DFT results

monoclinic Tl5In3C6 [Pm, No. 6] by HSE06 hybrid DFT → calculated band gap E_g 0.00 eV
YScO4 [Cm] by rSCAN → calculated band gap E_g 4.06 eV
Sc4Pd2NiZn [R-3m], (11-20) surface, 9.2 Å film by r2SCAN meta-GGA → calculated band gap E_g 0.00 eV
monoclinic Ba2Ir2BGe2 [C2/m, No. 12] by r2SCAN+SOC → calculated band gap E_g 0.00 eV
monoclinic Sn2SiSe4 [Cm, No. 8] by AM05 → calculated band gap E_g 0.54 eV
tetragonal TaPd2Cu [P4/mmm, No. 123] by HSE06 hybrid DFT → calculated band gap E_g 0.00 eV
orthorhombic Cu3NiO4 [Fmmm, No. 69] by rev-vdW-DF2 → calculated band gap E_g 0.00 eV
trigonal SnZnSSe [P3m1, No. 156], two-dimensional structure, 3L by HSE06 hybrid DFT → calculated band gap E_g 1.27 eV